{"formula": "TaReMoP3", "sg": "#38", "xc": "DFT-PBEsol", "ρ_calc [g/cm^3]": 10.63, "⟨dNN⟩ [Å]": 2.450, "unit cell dimension a [Å]": 3.185, "unit-cell parameter b [Å]": 3.242, "c-axis lattice parameter [Å]": 16.82, "average of the 6 shortest interatomic distances from the Re site [Å]": 2.445}
{"formula": "CaNb2O6", "sg": "Pbcn", "case": "+1.5% biaxial strain in the (001) plane", "xc": "DFT (LDA)", "distance from O to its farthest first-shell neighbor [Å]": 2.057, "strain perpendicular to the (001) plane [%]": -1.093}
{"formula": "AuGaSTe", "sg": "Fmmm", "xc": "DFT-PBEsol", "volume [Å3/atom]": 21}
{"formula": "divanadium hydride (V2H)", "sg": "#141", "case": "+2% (100) biaxial strain", "xc": "PET-MAD-S 1.6 (machine-learned potential)", "E_strained − E_unstrained [meV atom⁻¹]": 7.536, "⟨σ∥⟩ (tension positive) [GPa]": 6.139}
{"formula": "LaMn2Ge2", "sg": "#139", "case": "↑↓↑↓ spin stacking of (001) planes", "xc": "DFT-PBEsol", "unit cell dimension a [Å]": 4.003, "c-axis lattice parameter [Å]": 10.91, "ρ_calc [g/cm^3]": 7.481, "⟨dNN⟩ [Å]": 2.560, "expt.": "LaMn2Ge2 (ThCr2Si2 type, I4/mmm): a = 4.198, c = 10.985 Å (powder, X-ray diffraction)"}
{"formula": "Ni3Cu3Sn2", "sg": "#6", "xc": "DFT (r2SCAN)", "calculated bandgap [eV]": 0.0}
{"formula": "La2Rh2Li", "sg": "P4/mbm", "xc": "PET-OMAD-S (machine-learned potential)", "E_f [eV per atom]": -0.6}
{"formula": "ordered ReS0.5Se1.5", "sg": "#8", "xc": "DFT-PBE", "mean density of states in a window of roughly ±0.2 eV centred on EF [states/eV per atom]": 0.377}